Calculated properties

Q: What does r²SCAN give for Ca2ScAu4Ga3 in P-4m2?
A: The N_3d(E<sub>F</sub>) of Ca in states/(eV·Ca atom) is 0.42, the N_3d(E<sub>F</sub>) of Sc in states/(eV·Sc atom) is 0.98, the N_5d(E<sub>F</sub>) of Au in states/(eV·Au atom) is 0.11, the N_4s(E<sub>F</sub>) of Ga in states/(eV·Ga atom) is 0.060 and the N_4p(E<sub>F</sub>) of Ga in states/(eV·Ga atom) is 0.63.

Task: estimate the r²SCAN result for Ir<sub>3</sub>Sr<sub>2</sub> in Cmce.
Answer: N_4d(E<sub>F</sub>) of Sr in states/(eV·Sr atom) 0.12 and N_5d(E<sub>F</sub>) of Ir in states/(eV·Ir atom) 0.75

Q: What does r²SCAN give for FeNiCu in P4/nmm?
A: The N_3d(E<sub>F</sub>) of Fe in states/(eV·Fe atom) is 0.79, the N_3d(E<sub>F</sub>) of Ni in states/(eV·Ni atom) is 0.92 and the N_3d(E<sub>F</sub>) of Cu in states/(eV·Cu atom) is 0.17.

Q: What does r2SCAN+U+rVV10 give for MoICl<sub>3</sub> in Cc?
A: The N_4d(E<sub>F</sub>) of Mo in states/(eV·Mo atom) is 0.11, the N_5p(E<sub>F</sub>) of I in states/(eV·I atom) is 0.33 and the N_3p(E<sub>F</sub>) of Cl in states/(eV·Cl atom) is 0.066.

Q: What does r²SCAN give for SnPt<sub>6</sub>Ba<sub>2</sub>Ge in C2/m?
A: The N_5d(E<sub>F</sub>) of Ba in states/(eV·Ba atom) is 0.15, the N_5d(E<sub>F</sub>) of Pt in states/(eV·Pt atom) is 0.19, the N_5s(E<sub>F</sub>) of Sn in states/(eV·Sn atom) is 0.027, the N_5p(E<sub>F</sub>) of Sn in states/(eV·Sn atom) is 0.31, the N_4s(E<sub>F</sub>) of Ge in states/(eV·Ge atom) is 0.024 and the N_4p(E<sub>F</sub>) of Ge in states/(eV·Ge atom) is 0.30.

Task: estimate the r²SCAN result for Pd12Al3Bi in P4/mmm, #123.
Answer: N_4d(E<sub>F</sub>) of Pd in states/(eV·Pd atom) 0.61, N_3p(E<sub>F</sub>) of Al in states/(eV·Al atom) 0.17, N_6s(E<sub>F</sub>) of Bi in states/(eV·Bi atom) 0.026 and N_6p(E<sub>F</sub>) of Bi in states/(eV·Bi atom) 0.27

Task: estimate the r²SCAN result for Au<sub>4</sub>Ag<sub>3</sub>Mn in I4/mmm.
Answer: N_3d(E<sub>F</sub>) of Mn in states/(eV·Mn atom) 0.26, N_4d(E<sub>F</sub>) of Ag in states/(eV·Ag atom) 0.040 and N_5d(E<sub>F</sub>) of Au in states/(eV·Au atom) 0.080

Q: What does r²SCAN give for SnTl<sub>2</sub>La in P4/mmm?
A: The N_5d(E<sub>F</sub>) of La in states/(eV·La atom) is 0.63, the N_4f(E<sub>F</sub>) of La in states/(eV·La atom) is 0.17, the N_6s(E<sub>F</sub>) of Tl in states/(eV·Tl atom) is 0.11, the N_6p(E<sub>F</sub>) of Tl in states/(eV·Tl atom) is 0.39, the N_5s(E<sub>F</sub>) of Sn in states/(eV·Sn atom) is 0.065 and the N_5p(E<sub>F</sub>) of Sn in states/(eV·Sn atom) is 0.49.

Q: What does r²SCAN give for Rh<sub>4</sub>YSi<sub>2</sub> in Pnma?
A: The N_4d(E<sub>F</sub>) of Y in states/(eV·Y atom) is 0.22, the N_4d(E<sub>F</sub>) of Rh in states/(eV·Rh atom) is 0.42 and the N_3p(E<sub>F</sub>) of Si in states/(eV·Si atom) is 0.16.

Task: estimate the r²SCAN result for Mn5Rh6Zn in Immm.
Answer: N_3d(E<sub>F</sub>) of Mn in states/(eV·Mn atom) 0.44, N_4d(E<sub>F</sub>) of Rh in states/(eV·Rh atom) 0.80 and N_3d(E<sub>F</sub>) of Zn in states/(eV·Zn atom) 0.016

Q: What does r²SCAN give for Rh<sub>8</sub>La<sub>3</sub>Sr in R3m?
A: The N_4d(E<sub>F</sub>) of Sr in states/(eV·Sr atom) is 0.21, the N_5d(E<sub>F</sub>) of La in states/(eV·La atom) is 0.32, the N_4f(E<sub>F</sub>) of La in states/(eV·La atom) is 0.040 and the N_4d(E<sub>F</sub>) of Rh in states/(eV·Rh atom) is 0.66.

Task: estimate the r²SCAN result for InIr<sub>2</sub>Ca<sub>2</sub>Ge<sub>3</sub> in Cm.
Answer: N_3d(E<sub>F</sub>) of Ca in states/(eV·Ca atom) 0.27, N_5d(E<sub>F</sub>) of Ir in states/(eV·Ir atom) 0.41, N_5s(E<sub>F</sub>) of In in states/(eV·In atom) 0.042, N_5p(E<sub>F</sub>) of In in states/(eV·In atom) 0.31, N_4s(E<sub>F</sub>) of Ge in states/(eV·Ge atom) 0.038 and N_4p(E<sub>F</sub>) of Ge in states/(eV·Ge atom) 0.30

Q: What does r²SCAN give for AgGa3Al2 in C2/m?
A: The N_4d(E<sub>F</sub>) of Ag in states/(eV·Ag atom) is 0.059, the N_4s(E<sub>F</sub>) of Ga in states/(eV·Ga atom) is 0.12, the N_4p(E<sub>F</sub>) of Ga in states/(eV·Ga atom) is 0.27 and the N_3p(E<sub>F</sub>) of Al in states/(eV·Al atom) is 0.25.

Q: What does r²SCAN give for Ta2V3Cr in R-3m?
A: The N_5d(E<sub>F</sub>) of Ta in states/(eV·Ta atom) is 0.24, the N_3d(E<sub>F</sub>) of V in states/(eV·V atom) is 0.42 and the N_3d(E<sub>F</sub>) of Cr in states/(eV·Cr atom) is 0.23.

Task: estimate the r²SCAN result for InMo<sub>4</sub>Ti<sub>5</sub> in P4/mmm.
Answer: N_3d(E<sub>F</sub>) of Ti in states/(eV·Ti atom) 1.10, N_4d(E<sub>F</sub>) of Mo in states/(eV·Mo atom) 1.25, N_5s(E<sub>F</sub>) of In in states/(eV·In atom) 0.029 and N_5p(E<sub>F</sub>) of In in states/(eV·In atom) 0.35

Q: What does r²SCAN give for Ag<sub>3</sub>RuY<sub>4</sub> in P4/mmm?
A: The N_4d(E<sub>F</sub>) of Y in states/(eV·Y atom) is 0.78, the N_4d(E<sub>F</sub>) of Ru in states/(eV·Ru atom) is 0.44 and the N_4d(E<sub>F</sub>) of Ag in states/(eV·Ag atom) is 0.068.